At the DFT-r2SCAN level, Sc2FeGe4Sn2 (#139) (remark: without LO-TO splitting) shows a highest Γ-point phonon frequency of 253 cm-1.